Computed values

transition-state theory on PBEsol run on single Cu adatom at an Co-substituted B-type step of Cu(111), with every second edge atom replaced by Co (remark: the same calculation in r2SCAN+rVV10 missed its lab check on barriers; a lower route may have been missed; the added element's arrangement is assumed; the prefactor is assumed, and may be tenfold off) finished: interlayer mass-transport rate per path, exchange mechanism, downward, at 25 °C = 1.2e+09 s⁻¹, interlayer mass-transport rate per path, exchange mechanism, downward, at 100 °C = 5.4e+09 s⁻¹, interlayer mass-transport rate per path, exchange mechanism, downward, at 250 °C = 3e+10 s⁻¹, interlayer mass-transport rate per path, exchange mechanism, downward, at 400 °C = 7.6e+10 s⁻¹
transition-state theory on RPBE with PBEsol's prefactor run on Rh/Rh(111), single adatom at an A-type step with alternating Rh and Bi edge atoms (remark: the same calculation in r2SCAN+rVV10 missed its lab check on barriers; the adatom is metastable, as it's lower once it enters or rearranges the surface; the added element's arrangement is assumed; the prefactor is assumed, and may be tenfold off) finished: interlayer mass-transport rate per path, exchange mechanism, downward, at 25 °C = 3.6e+08 s⁻¹, interlayer mass-transport rate per path, exchange mechanism, downward, at 100 °C = 2e+09 s⁻¹, interlayer mass-transport rate per path, exchange mechanism, downward, at 250 °C = 1.4e+10 s⁻¹, interlayer mass-transport rate per path, exchange mechanism, downward, at 400 °C = 4.2e+10 s⁻¹
transition-state theory on r2SCAN+rVV10 with PBEsol's prefactor run on single Ir adatom at an Ni-substituted B-type step of Ir(111), with every second edge atom replaced by Ni (remark: this method missed its lab check on barriers; the adatom is metastable, as it's lower once it enters or rearranges the surface; the slab's magnetism may be an artefact; the added element's arrangement is assumed; the prefactor is assumed, and may be tenfold off) finished: interlayer mass-transport rate per path, exchange mechanism, downward, at 25 °C = 3.2e+06 s⁻¹, interlayer mass-transport rate per path, exchange mechanism, downward, at 100 °C = 5e+07 s⁻¹, interlayer mass-transport rate per path, exchange mechanism, downward, at 250 °C = 1.1e+09 s⁻¹, interlayer mass-transport rate per path, exchange mechanism, downward, at 400 °C = 6.4e+09 s⁻¹
transition-state theory on PBEsol run on isolated Ru adatom at the B step of Ru(0001) (triangular microfacet) whose edge row has Sn in every third site (remark: the same calculation in r2SCAN+rVV10 missed its lab check on barriers; functionals disagree on its spin; the added element's arrangement is assumed; the prefactor is assumed, and may be tenfold off) finished: interlayer mass-transport rate per path, exchange mechanism, downward, at 25 °C = 6.6e+07 s⁻¹, interlayer mass-transport rate per path, exchange mechanism, downward, at 100 °C = 5.9e+08 s⁻¹, interlayer mass-transport rate per path, exchange mechanism, downward, at 250 °C = 7.2e+09 s⁻¹, interlayer mass-transport rate per path, exchange mechanism, downward, at 400 °C = 2.9e+10 s⁻¹
transition-state theory on PBEsol with r2SCAN+rVV10's prefactor run on Ag monomer at an A step, the kind with square microfacets, on Ag(111) (remark: the same calculation in r2SCAN+rVV10 missed its lab check on barriers; the prefactor is assumed, and may be tenfold off) finished: interlayer mass-transport rate per path, exchange mechanism, downward, at 25 °C = 230000 s⁻¹, interlayer mass-transport rate per path, exchange mechanism, downward, at 100 °C = 5.3e+06 s⁻¹, interlayer mass-transport rate per path, exchange mechanism, downward, at 250 °C = 1.9e+08 s⁻¹, interlayer mass-transport rate per path, exchange mechanism, downward, at 400 °C = 1.3e+09 s⁻¹
transition-state theory on PBEsol with r2SCAN+rVV10's prefactor run on single Cu adatom at a close-packed step on the Mo(110) surface (remark: the same calculation in r2SCAN+rVV10 missed its lab check on barriers; the prefactor is assumed, and may be tenfold off) finished: interlayer mass-transport rate per path, exchange mechanism, downward, at 25 °C = 8e-06 s⁻¹, interlayer mass-transport rate per path, exchange mechanism, downward, at 100 °C = 0.022 s⁻¹, interlayer mass-transport rate per path, exchange mechanism, downward, at 250 °C = 180 s⁻¹, interlayer mass-transport rate per path, exchange mechanism, downward, at 400 °C = 27000 s⁻¹